Calculated properties

With r2SCAN+rVV10, we obtain for EuLuAuTe3 (space group P21/m) a magnitude of m_s(Eu) with SOC of 6.84 μ_B and a total spin moment (SOC included) of 6.95 μB per formula unit. With r²SCAN, we obtain for CrNi₂Ir₂ (space group No. 71) a magnitude of m_s(Cr) with SOC of 2.20 μ_B and a magnitude of m_s(Ni) with SOC of 0.26 μ_B. Calculations on BaSc₂Sb₂ (space group No. 139) with r2SCAN+rVV10 yield a magnitude of m_s(Sc) with SOC of 0.50 μ_B and a total spin moment (SOC included) of 1.75 μB per formula unit. Calculations on TiAu₂Zn (space group No. 123) with r²SCAN yield a magnitude of m_s(Ti) with SOC of 0.81 μ_B and a total spin moment (SOC included) of 1.05 μB per formula unit.